m-phase HfO2(001) contacted on both sides by Ti3AlC(001), Ti vacancy (in the electrode's outer plane; nearest its centre are C at 2.1 Å, Al at 2.4 Å and Al at 2.6 Å) in a stack by PBEsol on r2SCAN geometries (remark: atoms' shifts narrowly missed their lab check; one small model of the interface; atoms move off their sites; the stack's own moments are left out) -> initial-state Ti 2p BE with the defect minus that without it, for one atom 3.0 Å from the defect center -0.15 eV, initial-state Al 2p BE with the defect minus that without it, for one atom 3.1 Å from the defect center 0.01 eV, initial-state Hf 4f BE with the defect minus that without it, for one atom 3.4 Å from the defect center 0.03 eV, initial-state O 1s BE with the defect minus that without it, for one atom 3.6 Å from the defect center 0.17 eV, initial-state Hf 4f BE with the defect minus that without it, for one atom 3.6 Å from the defect center -0.04 eV, initial-state Ti 2p BE with the defect minus that without it, for one atom 3.6 Å from the defect center -0.10 eV